Calculated properties

[DFT-r2SCAN] tetragonal HfNi₂Si₂ (#139), Li_Ni center, 1/10 substitution: lattice constant a = 3.712 Å, lattice constant c = 9.725 Å, mean distance from the doped site to its 4 nearest neighbours = 2.301 Å, change in volume per atom = 0.425 %
[DFT-HSE06] Si7C2Ge5 (C2), Ga substituting for Si (site 4 of 4), 1 in 21: theoretical widest gap near the Fermi level = 0.754 eV, theoretical gap between filled and empty levels = 0.000 eV
[DFT-PBEsol] tetragonal AlLa₂Mg (#123), neutral Mg_Al center, 32 atoms per supercell, pure elements as reference: formation energy = 0.45 eV
[DFT-r2SCAN] MAX-phase CGaMo₂, In_Mo center, 1/16 substitution: substitution energy = 2.43 eV
[DFT-r2SCAN] tetragonal FeMoNiRh (#119) (remark: doubtful: it includes the strain energy of another functional's geometry): formation energy = -0.06 eV/atom
[SevenNet-l3i5 (machine-learned potential)] tetragonal Fe₄Ge₂Yb (#136): formation energy = -0.30 eV/atom
[DFT-HSE06] triclinic CsHSe (#2), neutral V_Cs center, 36 atoms per supercell, pure elements as reference (remark: doubtful: it includes the strain energy of another functional's geometry): formation energy = 3.99 eV
[MS-PBEl] Ni5SnAs2 (Immm), (001) surface, 16.7 Å film: density of states within about 0.2 eV of the Fermi level = 0.619 states/eV per atom
[DFT-r2SCAN] α-Sr2VO4 (I4/mmm), Y substituting for Sr, 1 in 10: lattice constant a = 3.789 Å, lattice constant c = 12.66 Å, mean distance from the doped site to its 9 nearest neighbours = 2.522 Å, change in volume per atom = -0.643 %
[optB88-vdW] tetragonal BCrZr (#129), neutral V_Cr center, 24 atoms per supercell, pure elements as reference (remark: doubtful: it includes the strain energy of another functional's geometry): formation energy = 2.69 eV
[r²SCAN+SOC] tetragonal Al₃Hf₁₂Mg (#123): density of states within about 0.4 eV of the Fermi level = 0.796 states/eV per atom
[DFT-HSE06] AuSnInSe3 (Cmcm), (110) surface, 11.5 Å film: theoretical smallest direct gap = 1.167 eV
[DFT-PBEsol] orthorhombic AlCo₂Cu₂Ta (#44): formation energy = -0.12 eV/atom
[DFT-PBEsol] monoclinic AsCaFMgO₄ (#15), P_O center (3-fold site), 6.25% P substitution: net spin moment of the cell = 1 μB, largest spin moment on one atom = 0.379 μB
[DFT-r2SCAN] rhombohedral Cl₆MnSnTl₂ (#148), (101̄0) face, 8.6 Å slab (remark: not the ground state; doubtful: it includes the strain energy of another functional's geometry): surface energy = 0.12 J/m2
[rVV10] monoclinic PtSe₄Te (#12), freestanding sheet, 2-layer slab: mean distance to the nearest neighbour = 2.634 Å, height between the outermost atoms = 8.948 Å, mean spacing of the layers = 5.704 Å
[DFT-r2SCAN] rhombohedral S₆TeZn₇ (#160), neutral Te_Zn center (site 7 of 7), 42 atoms per supercell, pure elements as reference: formation energy = 3.36 eV
[mBEEF] monoclinic Cu₂GeO₄ (#15), S_O center, 1/16 substitution (remark: doubtful: it includes the strain energy of another functional's geometry): substitution energy = 2.78 eV
[DFT-r2SCAN] monoclinic MnV₁₀ (#12), (001) face, 14.6 Å slab: surface energy = 2.93 J/m2
[r²SCAN+D3(BJ)-ATM] YBr3 (R-3), sheet, 4 layers: cleavage energy = 0.15 J/m2
[DFT-PBEsol] GaHf₂Ni₄Zn, (101̄0) slab, t ≈ 10 Å, outermost Ni atoms replaced with Pt: mean distance to the nearest neighbour = 2.466 Å, height between the outermost atoms = 9.606 Å, distance from a replaced site to the nearest atom of the rest of the film = 2.462 Å
[DFT-HSE06] MgBeSe2 (I-42d), (110) surface, 6.0 Å film: theoretical smallest direct gap = 3.373 eV
[DFT (LDA)] monoclinic AsB₃PSb (#8), (010) face, 3.4 Å slab: electron affinity = 4.47 eV
[PET-OMAD-S (machine-learned potential)] orthorhombic AuBa₂Cu (#38), neutral V_Au center, 24 atoms per supercell, pure elements as reference: formation energy = 1.64 eV
[DFT-PBEsol] A15 Nb₃Si, substitutional vanadium impurity at the Nb site, 1/24 substitution: density of states within about 0.4 eV of the Fermi level = 1.077 states/eV per atom
[DFT-PBEsol] Ba3Hg2P4 (C2/m): volume = 26.7 Å³/atom
[DFT-PBEsol] orthorhombic Cl₃K₂Tl (#71), neutral Tl_K center, 30-atom supercell: theoretical widest gap near the Fermi level = 3.647 eV, theoretical gap between filled and empty levels = 3.647 eV
[DFT (LDA)] monoclinic Al₄Ga₄N₇P (#8), neutral V_N center (site 4 of 7), 32 atoms per supercell, pure elements as reference (remark: doubtful: it includes the strain energy of another functional's geometry): formation energy = 4.09 eV
[DD-r²SCANH] trigonal silver aluminum sulfide (AgAlS₂) (#156), As_Ag center, 1/9 substitution: theoretical widest gap near the Fermi level = 1.256 eV, theoretical gap between filled and empty levels = 1.201 eV, net spin moment of the cell = 2 μB, largest spin moment on one atom = 0.535 μB [experimental value: undoped AgAlS2 (chalcopyrite, I-42d): band gap = 3.13 eV]
[DFT-r2SCAN] cubic CoSc (#221), (110) face, 10.9 Å slab: mean distance to the nearest neighbour = 2.669 Å, distance between the film's outermost nuclei = 8.853 Å, shortest distance between two atoms = 2.632 Å
[DFT-r2SCAN] triclinic Al₂Fe₃Si₃ (#2), C_Si center (6-fold site), 1/12 substitution (remark: doubtful: the result may have an error that comes from the set-up or the analysis): mean distance from the doped site to its 6 nearest neighbours = 2.229 Å
[DFT-PBEsol] scheelite-type yttrium orthovanadate, (101) face, 9.1 Å slab: surface energy = 0.99 J/m2